First-principles data

DFT-r2SCAN predicts that PrP3O9·3H2O (space group P-6) has a strongest infrared line of 1025 cm-1, a strongest infrared line's intensity of 3388 km/mol, a total infrared intensity of 15213 km/mol and a highest polar longitudinal frequency of 3748 cm-1.